DFT results

Crystal & Symmetry & Theory & Result \\
\hline
MgNiAu2 & P4/mmm & r2SCAN & average interband dielectric loss factor ε″ over the 800–2500 nm band 36 \\
YMg$_{2}$Cu$_{4}$ & I4/mmm & r2SCAN & volume 16 Å³ per atom \\
europium oxyiodide & P4/nmm & r2SCAN+rVV10 & O-site V$_{zz}$ -1.30 ×10²¹ V/m²; EFG asymmetry parameter η at the O site 0.00; O quadrupolar coupling magnitude 0.804 MHz; highest O NQR frequency 0.241 MHz; I-site V$_{zz}$ -9.78 ×10²¹ V/m²; EFG asymmetry parameter η at the I site 0.00 \\
C$_{18}$H$_{19}$NO$_{2}$ & P$\bar{1}$ & r2SCAN+rVV10 & energy above the convex hull 152 meV/atom; cohesive energy (E$_{coh}$) 4.98 eV atom⁻¹; density ρ 1.30 g cm⁻³ \\
EuIn$_{2}$As$_{2}$ & P6$_{3}$/mmc & r2SCAN+rVV10 & formation energy -0.8 eV atom⁻¹ \\
Rb$_{2}$Mn$_{3}$O$_{4}$ & C2/c & r2SCAN+U & energy separation to the next valence band of the same spin 0.00 eV \\
Sb2O2Se & I4/mmm & r2SCAN & avg. Bader vol. (Sb) 16.9 Å^3; avg. Bader vol. (O) 11.8 Å^3; avg. Bader vol. (Se) 27.4 Å^3 \\
Y$_{2}$PdSn$_{6}$ & Cmmm & r2SCAN & ε″ (interband, 3 eV) 16; ε″ (interband, 5 eV) 6.9 \\
RbInThBr6 & P-31c & r2SCAN+rVV10 & formation energy -1.7 eV atom⁻¹ \\
aluminum selenide & P2$_{1}$/c & r2SCAN+rVV10 & electron effective mass m* 0.58 m_0 \\
Y$_{3}$Mg$_{2}$AgAu$_{3}$ & Amm2 & r2SCAN & volume 22 Å³ per atom \\
Cu$_{4}$InGa & C2/m & r2SCAN & avg. Bader vol. (Cu) 13.1 Å^3; avg. Bader vol. (In) 17.7 Å^3; avg. Bader vol. (Ga) 15.3 Å^3 \\
Cs$_{2}$Ca$_{2}$Be$_{3}$F$_{12}$ & P2$_{1}$3 & HSE06 & calculated min. direct gap 9.43 eV; calculated band gap in the presence of spin-orbit coupling 9.43 eV \\
Au$_{14}$InGe & Amm2 & r2SCAN & average Bader charge of Au -0.09 e; average Bader charge of In 0.87 e; average Bader charge of Ge 0.33 e \\
K$_{3}$Sr$_{2}$OsO$_{6}$ & C2/m & r2SCAN & abs(m$_{spin}$) on Os (SOC) 1.40 μ_B \\
C$_{6}$H$_{6}$N$_{6}$O$_{3}$ & P2$_{1}$/m & HSE06 & calculated VBM–CBM gap 3.3 eV \\